Computed values

Ru on the Ni sublattice at the Σ7 (321)[1̄11] symmetric tilt GB of CsCl-ordered NiAl, Ni substitutional site, 3.5 Å off the boundary plane, 1 solute/0.92 nm² by r2SCAN meta-GGA (remark: not checked against measurements) => E_seg vs. substitutional solute in bulk NiAl (E_seg < 0: segregation favored) -0.03 eV